First-principles data

Q: What does r²SCAN+rVV10 give for a Cl atom (in ClGa; bonded to Ga, and to Ti of the surface) of reacted GaCl3 (split into ClGa (on Ti) and 2 × Cl (on Ti)) on clean TiN(100) surface (adsorbate coverage of 0.86 per nm²) (remark: other products may be lower)?
A: The bond length Cl-Ga is 2.51 Å, the bond length Cl-Ti (to the surface) is 2.49 Å and the height above the adsorbate-free surface's top heavy atom is 2.4 Å.